First-principles data

orthorhombic antimony trisulfide by r²SCAN+D3(BJ) => ΔEf -0.38 eV/atom; vs lab value: formation enthalpy = -0.3138 eV/atom (stibnite, 298.15 K)
In₂Al₃As₃Sb₂ in Imm2, no. 44, neutral Sb antisite on the Al site (site 3 of 3), supercell size: 50 atoms by PBEsol => calculated electronic gap between occupied and empty levels 0.082 eV